Calculated properties

- Cd2Zn5S5Se2 [R3m], Sb_{Se} (next to 1 Cd and 3 Zn), 12.5% Sb: r²SCAN (remark: doubtful: the moment doesn't fit the electron count, so bands are partly filled on this k-mesh) net spin moment of the cell 0.778 μB, largest spin moment on one atom 0.215 μB